When trigonal SiC (silicon carbide) (P3m1) is calculated with PBE0@PBE, the calculated lowest direct band-gap energy E_dir is 4.556 eV. When SiC (cubic, F-43m) is measured, the smallest direct gap is 6.0 eV (300 K). When cubic ordered Mg0.75Hg0.25Se (P-43m) is calculated with WC, the calculated lowest direct band-gap energy E_dir is 1.303 eV.